Simulation summary

non-crystalline Hf2Si2O5N2, reaction Hf-N + NH3 → Hf-NH2 + H-N of one molecule with one Hf-N bond, one typical site, bond length 2 Å, attacked Hf bound to 5 O and 1 N, leaving N bound to 2 Si and 1 Hf with angles of 100° and 139° to that bond | r²SCAN+rVV10 (remark: this method missed its lab check on reaction energies; a learned potential made the glass; other bonds change too; the search is unsure in glasses with a metal; the attacked bond doesn't fully break) | Gibbs energy of reaction Δ_rG (25 °C, all partial pressures 1 bar): 0.88 eV | Gibbs energy of reaction Δ_rG (400 °C, all partial pressures 1 bar): 1.57 eV | Gibbs energy of reaction Δ_rG (900 °C, all partial pressures 1 bar): 2.44 eV